First-principles data

Crystal & Symmetry & Functional & Remark & Enthalpy of mixing ΔH$_{mix}$ from the R32 end members InGaS$_{3}$ and InAlS$_{3}$ [meV atom⁻¹] \\
\hline
In2AlGaS6 & R3 & r2SCAN+D4 & doubtful: it includes the strain energy of another functional's geometry & -0.635 \\